1. Al1 Cu1 Ir1 Ru1 (P4mm), (110) face, 4.0 Å thick film: LDA electron work function 4.95 eV
2. Pb6SeS5 (P-62m): PBEsol B_0 57 GPa